CaGeIn4O8 (R3m)
functional: SevenNet-0 (machine-learned potential)
lowest Γ-point phonon frequency excluding acoustic modes (imaginary reported as negative): 76.95 cm^-1

La3GaC (Pm-3m), fixed Gd3GaC cell
functional: DFT (PBEsol)
lowest Γ-point phonon frequency excluding acoustic modes (imaginary reported as negative): -211.1 cm^-1

PbVAsO6 (P312)
functional: HSE06 hybrid DFT
lowest Γ-point phonon frequency excluding acoustic modes (imaginary reported as negative): -126.8 cm^-1

Cd2AsI (I-42d), at 1 GPa
functional: SevenNet-0 (machine-learned potential)
lowest Γ-point phonon frequency excluding acoustic modes (imaginary reported as negative): 37.38 cm^-1

TiSe2 (P63mc), biaxial ε_∥ = +0.8%, (0001) plane
functional: rVV10
lowest Γ-point phonon frequency excluding acoustic modes (imaginary reported as negative): 20.73 cm^-1

Na2HgSiSSe3 (Cm)
functional: r2SCAN meta-GGA
lowest Γ-point phonon frequency excluding acoustic modes (imaginary reported as negative): 46.08 cm^-1

Cd4SSe2Te (P-4m2)
functional: DFT-LDA
lowest Γ-point phonon frequency excluding acoustic modes (imaginary reported as negative): 29.98 cm^-1

chalcopyrite ZnGeSb2 (I-42d), biaxial ε_∥ = +3%, (001) plane
functional: r2SCAN meta-GGA
lowest Γ-point phonon frequency excluding acoustic modes (imaginary reported as negative): 56.28 cm^-1